crystal; case; method; remark; result
uncovered amorphous Al2O3 surface; one impact of a neutral 50 eV Ar atom, incident along the normal, aimed at a point 0.1 Å from the highest Al atom, on a line that passes 0.10 Å from Al 0.5 Å below the top and 1.69 Å from O at the top, slab at 0 K, at the moment of the greatest force on the projectile; PBEsol on r2SCAN geometries; "not checked against measurements; one trajectory, not a mean; a learned potential made the glass"; system potential energy measured from that of the unperturbed target and the free projectile 23.74 eV
vapor-phase conversion of MoOCl3 and SiCl3 into MoOCl2 and SiCl4 by an abstraction mechanism; -; r2SCAN-D4//ωB97X-D3(BJ); the same calculation in ωB97M-V missed its lab check on activation energies; ΔH‡ (298 K, triplet path, vs. separated reactants) -41.2 kJ mol⁻¹
hydroxylated anatase TiO2(001) surface (4.7 terminal OH/nm²); "C atom (in C2H6Al; bonded to 3 H and Al; C-Al 1.97 Å) of the adsorbed product of the step O-H* + AlMe3 → O-AlMe2* + CH4, areal coverage of 0.78 per square nanometer"; r2SCAN+rVV10; "the real surface's full reconstruction is left out; the product may have lower forms"; "min. C-H bond distance 1.09 angstrom; longest C–H bond length 1.10 angstrom; z − z(top heavy atom of the adsorbate-free surface) 2.2 angstrom"
gas-phase dissociative electron attachment e⁻ + TePhCl → TePh⁻ + Cl; -; ωB97M-V//ωB97X-D3(BJ); not checked against measurements; 0 K thermochemical threshold energy 0.53 eV